- Ga2O3 (amorphous), reaction Ga-O + NH3 → Ga-NH2 + H-O of one molecule with one Ga-O bond, at one 1.88 Å bond picked as typical, with the attacked Ga bonded to 4 O, and the leaving O to 3 Ga at angles of 123° and 136° to the bond: transition-state theory on r²SCAN+rVV10 (remark: not checked against measurements; a learned potential made the glass; other bonds change too; may be several orders of magnitude too high; the search is unsure in glasses with a metal; includes the molecule's move from another atom, where it may react more easily; the attacked bond doesn't fully break; no tunnelling or back reaction) log10 of the rate constant in s⁻¹ (once the molecule is beside the bond, 25 °C) -9.9
- amorphous Si46N32C26H28 (SiCN:H, [H] = 21 at.%), reaction Si-N + H2 → Si-H + H-N of one molecule with one Si-N bond, at one 1.74 Å bond picked as typical, with the attacked Si bonded to 2 N and 2 C, and the leaving N to 3 Si at angles of 90° and 129° to the bond: transition-state theory on r²SCAN+rVV10 (remark: not checked against measurements; the glass is a bond-switching model; other bonds change too; this glass's gap and easiest reactions may be those of defects; the highest of 2 saddles; the attacked bond doesn't fully break; no tunnelling or back reaction) log10 of the rate constant in s⁻¹ (once the molecule is beside the bond, 400 °C) 6.2, log10 of the rate per bond in s⁻¹ (in equilibrium with the gas at 1 bar, 400 °C) -12.7, log10 of the rate constant in s⁻¹ (once the molecule is beside the bond, 900 °C) 8.8, log10 of the rate per bond in s⁻¹ (in equilibrium with the gas at 1 bar, 900 °C) -4.6
- S diffusion toward the bulk at the N-terminated (10-11) face of ε-phase TaN, 1.2 S atoms/nm², from its most stable site on the surface to that 2.15 to 4.3 Å deep: r²SCAN+rVV10 + harmonic transition-state theory on rescaled rev-vdW-DF2 geometries and vibrations (remark: not checked against measurements; rough, as the saddle is mainly a motion of other atoms; the saddle leads to a state with a displaced host atom) log10 of the rate constant in s⁻¹ (200 °C) -100.6, log10 of the rate constant in s⁻¹ (300 °C) -81.0, log10 of the rate constant in s⁻¹ (400 °C) -67.1
- out-diffusion of hydrogen at the (10-11) face of ruthenium, 1.5 H atoms/nm², from its most stable site 2.15 to 4.3 Å deep to that up to 2.15 Å deep, no tunneling: r²SCAN+rVV10 + harmonic transition-state theory on rescaled rev-vdW-DF2 geometries and vibrations (remark: the same calculation in rev-vdW-DF2 missed its lab check) log10 of the rate constant in s⁻¹ (200 °C) 6.8, log10 of the rate constant in s⁻¹ (300 °C) 7.9, log10 of the rate constant in s⁻¹ (400 °C) 8.7
- out-diffusion of boron at the (110) face of rhodium, 1.6 B atoms/nm², from its most stable site 2.15 to 4.3 Å deep to that up to 2.15 Å deep: BEEF-vdW + harmonic transition-state theory on rescaled rev-vdW-DF2 geometries and vibrations (remark: not checked against measurements) log10 of the rate constant in s⁻¹ (200 °C) -5.5, log10 of the rate constant in s⁻¹ (300 °C) -2.2, log10 of the rate constant in s⁻¹ (400 °C) 0.1
- inward migration of N at the (0001) surface of ferromagnetic Co, the most weakly bound atom of an adsorbed layer of 10.5 N atoms/nm² (5 per cell), with the others left on the surface, from its most stable site up to 2.15 Å deep to that 2.15 to 4.3 Å deep: rev-vdW-DF2 + harmonic transition-state theory (remark: not checked against measurements; metastable, as a structure with another adatom moved lies lower) log10 of the rate constant in s⁻¹ (200 °C) -1.3, log10 of the rate constant in s⁻¹ (300 °C) 1.2, log10 of the rate constant in s⁻¹ (400 °C) 2.9
- H diffusing inward at the Si-terminated C49-TiSi2(021) surface, axes a < c < b, the most weakly bound atom of an adsorbed layer of 9.8 H atoms/nm² (8 per cell), with the others left on the surface, from its most stable site on the surface to that up to 2.37 Å deep, no tunneling: RPBE + harmonic transition-state theory on rescaled rev-vdW-DF2 geometries and vibrations (remark: not checked against measurements; the real surface would probably be partly covered by its own adatoms) log10 of the rate constant in s⁻¹ (200 °C) 1.0, log10 of the rate constant in s⁻¹ (300 °C) 3.1, log10 of the rate constant in s⁻¹ (400 °C) 4.6
- N ingress at the Al-terminated (110) face of Al3Ti, 1.4 N atoms/nm², from its most stable site on the surface to that up to 2.15 Å deep: r²SCAN+rVV10 + harmonic transition-state theory on rescaled rev-vdW-DF2 geometries and vibrations (remark: not checked against measurements) log10 of the rate constant in s⁻¹ (200 °C) 1.5, log10 of the rate constant in s⁻¹ (300 °C) 3.6, log10 of the rate constant in s⁻¹ (400 °C) 5.0
- N in-diffusion at Al/Rh-terminated RhAl(110), 1.3 N atoms/nm², from its most stable site on the surface to that up to 2.15 Å deep: rev-vdW-DF2 + harmonic transition-state theory (remark: not checked against measurements) log10 of the rate constant in s⁻¹ (200 °C) -5.6, log10 of the rate constant in s⁻¹ (300 °C) -2.5, log10 of the rate constant in s⁻¹ (400 °C) -0.2
- outward diffusion of N at the Mo/Si-terminated tetragonal MoSi2(110) surface, the most weakly bound atom of an adsorbed layer of 9.3 N atoms/nm² (5 per cell), with the others left on the surface, from its most stable site up to 2.15 Å deep to that on the surface: rev-vdW-DF2 + harmonic transition-state theory (remark: not checked against measurements; the layer reconstructs the surface, and other reconstructions may be lower; a whole plane shifted sideways, so it may depend on the slab's size) log10 of the rate constant in s⁻¹ (200 °C) -5.7, log10 of the rate constant in s⁻¹ (300 °C) -2.4, log10 of the rate constant in s⁻¹ (400 °C) -0.1
- out-diffusion of nitrogen at the (100) face of tungsten, 1.2 N atoms/nm², from its most stable site up to 2.15 Å deep to that on the surface: rev-vdW-DF2 + harmonic transition-state theory (remark: this method missed its lab check) log10 of the rate constant in s⁻¹ (200 °C) -9.1, log10 of the rate constant in s⁻¹ (300 °C) -5.2, log10 of the rate constant in s⁻¹ (400 °C) -2.5
- WO3 (amorphous), reaction W-O + NH3 → W-NH2 + H-O of one molecule with one W-O bond, at one 1.94 Å bond picked for a low transition state, with the attacked W bonded to 5 O, and the leaving O to 2 W at an angle of 105° to the bond: transition-state theory on r²SCAN+rVV10 (remark: not checked against measurements; a learned potential made the glass; other bonds change too; its cells are open ones, with large voids; the search is unsure in glasses with a metal; no tunnelling or back reaction) log10 of the rate constant in s⁻¹ (once the molecule is beside the bond, 400 °C) 5.0, log10 of the rate constant in s⁻¹ (once the molecule is beside the bond, 900 °C) 8.3
- InGaZnO4 (amorphous), reaction Zn-O + H2 → Zn-H + H-O of one molecule with one Zn-O bond, at one 1.97 Å bond picked for a low transition state, with the attacked Zn bonded to 4 O, and the leaving O to 2 Zn and 2 In at angles of 84°, 113° and 166° to the bond: transition-state theory on r²SCAN+rVV10 (remark: not checked against measurements; a learned potential made the glass; the search is unsure in glasses with a metal; reducing the cations instead may be far more favourable; no tunnelling or back reaction) log10 of the rate constant in s⁻¹ (once the molecule is beside the bond, 400 °C) 7.3, log10 of the rate per bond in s⁻¹ (in equilibrium with the gas at 1 bar, 400 °C) 0.0, log10 of the rate constant in s⁻¹ (once the molecule is beside the bond, 900 °C) 9.3, log10 of the rate per bond in s⁻¹ (in equilibrium with the gas at 1 bar, 900 °C) 2.8
- B diffusion into the Cu(110) surface, 1.8 B atoms/nm², from its most stable site on the surface to that up to 2.15 Å deep: r²SCAN+rVV10 + harmonic transition-state theory on rescaled rev-vdW-DF2 geometries and vibrations (remark: not checked against measurements; the saddle leads to a state with a displaced host atom) log10 of the rate constant in s⁻¹ (200 °C) 9.8, log10 of the rate constant in s⁻¹ (300 °C) 10.4, log10 of the rate constant in s⁻¹ (400 °C) 10.8
- O in-diffusion at Si/Ti-terminated TiSi(210), axes b < c < a, 1.0 O atoms/nm², from its most stable site up to 2.15 Å deep to that 2.15 to 4.3 Å deep: RPBE + harmonic transition-state theory on rescaled rev-vdW-DF2 geometries and vibrations (remark: not checked against measurements; a host atom moved far off its site) log10 of the rate constant in s⁻¹ (200 °C) 1.2, log10 of the rate constant in s⁻¹ (300 °C) 3.3, log10 of the rate constant in s⁻¹ (400 °C) 4.7
- fluorine ingress at the θ-CuAl2(001) surface with Al termination, the most weakly bound atom of an adsorbed layer of 9.6 F atoms/nm² (7 per cell), with the others left on the surface, from its most stable site up to 2.15 Å deep to that 2.15 to 5 Å deep: RPBE + harmonic transition-state theory on rescaled rev-vdW-DF2 geometries and vibrations (remark: not checked against measurements; the layer reconstructs the surface, and other reconstructions may be lower; a whole plane shifted sideways, so it may depend on the slab's size; metastable, as a structure with a displaced host atom lies lower; a lower minimum on the outer side makes the barrier from there higher; the saddle leads to a state with a displaced host atom) log10 of the rate constant in s⁻¹ (200 °C) 6.4, log10 of the rate constant in s⁻¹ (300 °C) 7.5, log10 of the rate constant in s⁻¹ (400 °C) 8.3